tetragonal intermetallic Nb5MoSn2 (space group P-4m2) / PET-OMAD-S (machine-learned potential) / volume per atom 17.8 Å^3/atom
tetragonal yttrium scandium indium nitride (YScInN3) (space group P4/nmm) / r2SCAN+rVV10 / volume per atom 12.9 Å^3/atom
orthorhombic Cd3SnS2Se2 (space group Pmm2) / PET-OMat-S (machine-learned potential) / volume per atom 23.2 Å^3/atom
monoclinic Ca4GeTe2S3 (space group C2) / HSE / volume per atom 26.7 Å^3/atom